{"compound": "amorphous InGaZnO4 (cooled at 270 K/ps)", "system": "In atom (bonded to 5 O at 2.14 to 2.20 Å), defect-free, quenched sample 2", "method": "HSE06 on r2SCAN geometries", "remark": "such values missed their lab check, which had only other elements; a learned potential made the glass", "quadrupole coupling C_Q of ¹¹⁵In [MHz]": 314}
{"compound": "α-cristobalite SiO2(101) slab bearing 4.9 single silanols (≡Si-OH) per square nanometer of surface", "system": "band of the Hf-Cl stretch of Cl bonded to Hf (the higher in wavenumber of 2 such; one mode per cell) at the reacting site after the step O-HfCl3* + N2H4 → O-HfCl2(NHNH2)* + HCl (earlier: HfCl4 binds at O-H and loses Cl as HCl), supercell cross-section 1.6 nm²", "method": "rev-vdW-DF2", "remark": "not checked against measurements; the product may have lower forms; less sure, as it couples to atoms that were held", "infrared intensity (per cell, field normal to the surface) [km/mol]": 16}
{"compound": "V_O defect in amorphous Ga-Zn oxide, Ga/Zn = 5/1", "system": "EF = E_CBM, μ = ½E(O2)", "method": "DD-PBE0", "remark": "a learned potential made the glass; not checked against measurements", "standard deviation over samples of the lowest formation energy plus long-range migration barrier (charge +2) [eV]": 0.26}
{"compound": "loss of one H atom from adsorbed SiHF2 to the Mo(110) surface, leaving SiF2* and H*", "method": "harmonic transition-state theory on RPBE//rev-vdW-DF2", "log10 of the forward rate constant in s⁻¹ (200 °C)": 12.6, "log10 of the forward rate constant in s⁻¹ (300 °C)": 12.8, "log10 of the forward rate constant in s⁻¹ (400 °C)": 12.8, "log10 of the backward rate constant in s⁻¹ (300 °C, per site at unit coverages)": 11.5}
{"compound": "tetragonal SrTiO3", "system": "Sr vacancy paired with an O vacancy, charge +1, spin 1/2, on the O site with 4 Sr and 2 Ti at a mean 2.49 Å, about C1 symmetry, nucleus: Ti with 6 O at 1.80 to 2.30 Å, 2.3 Å from the atom with the most spin", "method": "DD-PBE0 on HSE06 geometries", "remark": "this charge is never the stable one; some of the distortion may be the host's own", "isotropic ⁴⁷Ti hyperfine coupling a [MHz]": 0.89, "axial ⁴⁷Ti hyperfine coupling b (A∥ = a + 2b) [MHz]": -0.35, "quadrupole coupling eQVzz/h of ⁴⁷Ti [MHz]": 25.9, "net spin on the atom (in its Voronoi cell) [electrons]": -0.005}
{"compound": "Mo(NtBu)2(NMe2)2 adsorbed on β-Si3N4(0001) with 6.0 F and 6.0 NH per nm²", "system": "molecular adsorption, coverage 0.67 nm⁻²", "method": "r2SCAN+rVV10", "shortest nonbonded distance from adsorbate H to surface F [Å]": 2.38}
{"compound": "cuprite (Cu2O)", "system": "Cu vacancy, charge -1, atom: Cu with 2 O at 1.84 Å, 3.0 Å from the defect", "method": "HSE06 ΔSCF on r2SCAN geometries", "remark": "such values missed their lab check, which had only other elements", "core-level Cu 2p binding-energy shift (relative to the perfect crystal) [eV]": -0.57}
{"compound": "In2O3 (amorphous)", "system": "108 O atoms, defect-free quenched configuration #1", "method": "r2SCAN", "remark": "such values missed their lab check; a learned potential made the glass", "mean size of the quadrupole coupling C_Q of ¹⁷O (over all) [MHz]": 3.07, "mean size of the quadrupole coupling C_Q of ¹⁷O (over the 36 bonded to 3 metals) [MHz]": 4.32, "mean size of the quadrupole coupling C_Q of ¹⁷O (over the 72 bonded to 4 metals) [MHz]": 2.44}